Computed values

| Formula | Case | Method | Remark | Initial-state O 1s binding-energy shift (relative to its element's mean in the defect-free film) [eV] | Initial-state O 1s binding-energy shift (relative to the same atom without the defect) [eV] |
|---|---|---|---|---|---|
| amorphous InGaZnO₄ quenched at 3 K/ps | O atom (bonded to 2 In, 1 Ga and 1 Zn; to 1 In, 1 Ga and 1 Zn without the defect; 2.49 Å from the defect) at interstitial H (charge -1; as H on metal; nearest metals Ga at 1.6 Å, Zn at 2.0 Å, Zn at 2.4 Å, Ga at 3.1 Å and Zn at 3.1 Å) | r2SCAN meta-GGA | not checked against measurements; a learned potential made the glass; usually not the lowest form at this charge; without the cell's charged background, about 0.2 eV higher per unit of positive charge; with the core hole its sign may differ | 0.04 | -0.14 |